Relaxed structures from a DFT study of the reaction Si3H8* + I* → SiH3SiH2SiH2* + HI* on Si-terminated tetragonal MoSi2(112) precovered with 5.6 I per nm²

They can include metastable forms and reference structures, such as a clean host or a free molecule. Learned potentials proposed many of the starting structures, and made any amorphous part.

A slab (I7Mo24Si60), relaxed in rev-vdW-DF2 with the first 48 atoms held:
91
Lattice="12.8556 0 0 -3.222 9.6417 0 0 0 30" pbc="T T F"
Si 3.178 3.18 6
Si 9.606 3.18 6
Si -0.039 6.394 6
Si 6.389 6.394 6
Si 3.172 9.608 6
Si 9.6 9.608 6
Si 5.609 2.397 6.673
Si 12.036 2.397 6.673
Si 2.392 5.611 6.673
Si 8.82 5.611 6.673
Si -0.825 8.825 6.673
Si 5.603 8.825 6.673
Mo 1.581 1.583 7.321
Mo 8.009 1.583 7.321
Mo 4.793 4.797 7.321
Mo 11.22 4.797 7.321
Mo 1.576 8.011 7.321
Mo 8.004 8.011 7.321
Si 3.982 0.769 7.968
Si 10.41 0.769 7.968
Si 0.765 3.983 7.968
Si 7.193 3.983 7.968
Si 3.977 7.197 7.968
Si 10.404 7.197 7.968
Si 3.196 3.199 8.641
Si 9.624 3.199 8.641
Si -0.02 6.413 8.641
Si 6.407 6.413 8.641
Si 3.191 9.627 8.641
Si 9.619 9.627 8.641
Mo 5.597 2.385 9.289
Mo 12.024 2.385 9.289
Mo 2.38 5.599 9.289
Mo 8.808 5.599 9.289
Mo -0.836 8.813 9.289
Mo 5.591 8.813 9.289
Si 1.57 1.571 9.937
Si 7.997 1.571 9.937
Si 4.781 4.785 9.937
Si 11.209 4.785 9.937
Si 1.564 7.999 9.937
Si 7.992 7.999 9.937
Si 4 0.787 10.609
Si 10.428 0.787 10.609
Si 0.784 4.001 10.609
Si 7.212 4.001 10.609
Si 3.995 7.215 10.609
Si 10.423 7.215 10.609
Mo 3.174 9.624 11.232
Mo 9.616 9.625 11.244
Mo 3.199 3.194 11.272
Mo 9.611 3.203 11.275
Mo -0.009 6.403 11.29
Mo 6.407 6.38 11.28
Si -0.81 8.834 11.839
Si 5.565 2.421 11.854
Si 12.049 2.408 11.862
Si 8.812 5.606 11.862
Si 5.563 8.839 11.893
Si 2.397 5.593 11.989
Si 8.113 1.534 12.617
Si 4.87 4.759 12.627
Si 1.642 8.05 12.647
Si 1.562 1.591 12.668
Si 11.231 4.796 12.741
Si 7.988 7.998 12.706
Mo 10.462 0.788 13.125
Mo 10.407 7.245 13.112
Mo 3.984 0.811 13.163
Mo 0.776 3.942 13.173
Mo 4.05 7.218 13.165
Mo 7.275 4.02 13.259
Si -0.14 6.679 13.79
Si 9.551 9.563 13.827
Si 3.16 3.117 13.885
Si 9.698 3.123 13.864
Si 6.439 6.363 13.859
Si 6.202 1.685 14.056
Si -0.966 9.054 14.308
Si 9.158 5.507 14.434
Si -0.657 2.256 14.471
Si 5.966 8.671 14.481
Si 2.892 9.024 14.506
Si 3.559 5.355 14.71
I 0.598 5.296 15.747
I 6.956 3.081 16.045
I 9.336 5.787 16.928
I 2.032 8.915 16.892
I -0.526 1.985 16.984
I 6.092 8.747 16.97
I 4.044 5.155 17.174
